r2SCAN run on Cu₄GeSi₃Sr₂ (P-4m2, no. 115) finished: real part of the dielectric function at 633 nm = -8.5, imaginary part of the dielectric constant at a wavelength of 633 nm = 8.8
r2SCAN run on Ba4AgIn (P4/mmm) finished: real part of the dielectric function at 633 nm = -3.9, imaginary part of the dielectric constant at a wavelength of 633 nm = 9.0
r2SCAN run on Ag₃GaSc₄ (R-3m, no. 166) finished: real part of the dielectric function at 633 nm = 0.45, imaginary part of the dielectric constant at a wavelength of 633 nm = 11
r²SCAN+rVV10 run on LaSe₂Y (R3m, no. 160) finished: real part of the dielectric function at 633 nm = -2.3, imaginary part of the dielectric constant at a wavelength of 633 nm = 4.1
r2SCAN run on Ca₂GaPt₃Si₄ (P-4m2, no. 115) finished: real part of the dielectric function at 633 nm = -6.8, imaginary part of the dielectric constant at a wavelength of 633 nm = 12
r2SCAN run on PtSnY (P-62m, no. 189) finished: real part of the dielectric function at 633 nm = 2.3, imaginary part of the dielectric constant at a wavelength of 633 nm = 21
r2SCAN run on Ga₂In₇Sn₂ (C2/m, no. 12) finished: real part of the dielectric function at 633 nm = -41, imaginary part of the dielectric constant at a wavelength of 633 nm = 20
r2SCAN run on As₂BaCaPd₂ (P-3m1, no. 164) finished: real part of the dielectric function at 633 nm = 2.3, imaginary part of the dielectric constant at a wavelength of 633 nm = 7.0